Computed values

Compound	System	Functional	Remark	Result
Zn replacing Hf near the interface of an amorphous HfO2 layer on amorphous InGaZnO4	d = 5.5 Å from interface 2 into a-HfO2, local coordination 7 × O	HISS	one site in one model; involves a charge at which the stack's own anions bond to each other; the same calculation in HSE06 missed its lab check	Fermi level above the amorphous InGaZnO4 VBM at which charge states 0 and -2 have equal formation energy 2.29 eV
clean Si(111)-2×2 with adatoms	reaction Ga(C2H5)3(g) → Ga(C2H5)2* + C2H5* (dissociative adsorption; Ga(C2H5)2 goes to the Si rest atom and C2H5 to the Si adatom) at an adatom and the nearest rest atom (bare Si and bare Si), 1.54 nm² cell	RPBE//r2SCAN+rVV10	r2SCAN+rVV10 missed its lab check on barriers	energy barrier measured from the adsorbed state 0.08 eV; energy of the transition state above the separated reactants 0.10 eV; reverse barrier height Eb,rev 1.72 eV